Relaxed structures from a DFT study of the reaction CH3CH2I* → C2H5* + I* on Ru(0001) precovered with 1.3 cod per nm²

They can include metastable forms and reference structures, such as a clean host or a free molecule. Learned potentials proposed many of the starting structures, and made any amorphous part.

A slab (C16H24Ru100), relaxed in rev-vdW-DF2 with the first 50 atoms held:
140
Lattice="13.5531 0 0 -6.7765 11.7373 0 0 0 25" pbc="T T F"
Ru 0 1.565 6
Ru 2.711 1.565 6
Ru 5.421 1.565 6
Ru 8.132 1.565 6
Ru 10.842 1.565 6
Ru -1.355 3.912 6
Ru 1.355 3.912 6
Ru 4.066 3.912 6
Ru 6.777 3.912 6
Ru 9.487 3.912 6
Ru -2.711 6.26 6
Ru 0 6.26 6
Ru 2.711 6.26 6
Ru 5.421 6.26 6
Ru 8.132 6.26 6
Ru -4.066 8.607 6
Ru -1.355 8.607 6
Ru 1.355 8.607 6
Ru 4.066 8.607 6
Ru 6.776 8.607 6
Ru -5.421 10.955 6
Ru -2.711 10.955 6
Ru 0 10.955 6
Ru 2.711 10.955 6
Ru 5.421 10.955 6
Ru 1.355 0.782 8.138
Ru 4.066 0.782 8.138
Ru 6.777 0.782 8.138
Ru 9.487 0.782 8.138
Ru 12.198 0.782 8.138
Ru 0 3.13 8.138
Ru 2.711 3.13 8.138
Ru 5.421 3.13 8.138
Ru 8.132 3.13 8.138
Ru 10.843 3.13 8.138
Ru -1.355 5.477 8.138
Ru 1.355 5.477 8.138
Ru 4.066 5.477 8.138
Ru 6.777 5.477 8.138
Ru 9.487 5.477 8.138
Ru -2.711 7.825 8.138
Ru 0 7.825 8.138
Ru 2.711 7.825 8.138
Ru 5.421 7.825 8.138
Ru 8.132 7.825 8.138
Ru -4.066 10.172 8.138
Ru -1.355 10.172 8.138
Ru 1.355 10.172 8.138
Ru 4.066 10.172 8.138
Ru 6.777 10.172 8.138
Ru -0.006 1.555 10.273
Ru 2.715 1.566 10.271
Ru 5.435 1.551 10.271
Ru 8.114 1.552 10.272
Ru 10.846 1.566 10.275
Ru -1.356 3.919 10.269
Ru 1.357 3.913 10.264
Ru 4.053 3.92 10.27
Ru 6.785 3.907 10.27
Ru 9.491 3.908 10.271
Ru 5.423 6.247 10.254
Ru -2.704 6.257 10.267
Ru -0.004 6.258 10.276
Ru 2.72 6.268 10.275
Ru 8.131 6.263 10.265
Ru -4.076 8.605 10.271
Ru -1.349 8.609 10.265
Ru 1.36 8.591 10.264
Ru 4.063 8.612 10.261
Ru 6.778 8.626 10.261
Ru -5.438 10.942 10.262
Ru 5.439 10.938 10.269
Ru -2.702 10.952 10.28
Ru 0.003 10.969 10.273
Ru 2.702 10.963 10.279
Ru 12.17 0.846 12.324
Ru 10.867 3.134 12.332
Ru -0.001 3.151 12.322
Ru 2.67 3.153 12.323
Ru 8.17 3.192 12.327
Ru -1.358 5.479 12.336
Ru 1.371 5.475 12.336
Ru 4.079 5.474 12.323
Ru 6.798 5.475 12.313
Ru 9.475 5.481 12.33
Ru -2.689 7.817 12.324
Ru -0.003 7.796 12.33
Ru 2.683 7.81 12.321
Ru 8.18 7.77 12.324
Ru -1.393 10.117 12.325
Ru 1.334 0.825 12.351
Ru 4.088 0.768 12.361
Ru 9.496 0.824 12.368
Ru 5.443 3.17 12.358
Ru 5.417 7.79 12.352
Ru -4.053 10.116 12.364
Ru 1.366 10.137 12.354
Ru 4.07 10.18 12.352
Ru 6.78 0.777 12.817
Ru 6.78 10.177 12.819
H 9.425 0.498 14.246
H 1.576 0.734 14.184
H 4.094 1.113 14.212
H 5.19 3.111 14.181
H 5.223 7.868 14.19
H 4.135 9.861 14.24
H 1.541 10.228 14.204
H -4.077 10.463 14.222
C 5.946 2.204 14.313
C 5.98 8.765 14.317
C 0.799 11.131 14.333
C -5.937 11.561 14.324
C 8.29 0.655 14.411
C 5.238 0.943 14.385
C 5.268 10.027 14.405
C -5.218 10.304 14.389
H 7.469 7.37 14.916
H -0.704 9.751 14.934
H -0.626 1.217 14.973
H 7.415 3.598 14.959
C 13.361 0.272 15.348
C 6.979 2.655 15.334
C 7.032 8.305 15.313
C -0.257 10.682 15.33
C 8.152 9.327 15.548
C 8.103 1.634 15.566
C 5.463 10.987 15.575
C -1.362 11.721 15.561
H 9.049 2.175 15.724
H -4.453 8.789 15.708
H -2.314 11.198 15.746
H 4.519 11.524 15.759
H 0.313 0.523 16.302
H 6.473 2.906 16.287
H 6.543 8.03 16.269
H 0.227 10.404 16.288
H 5.62 0.581 16.466
H 7.918 1.05 16.485
H -5.592 9.91 16.466
H 5.659 10.388 16.482
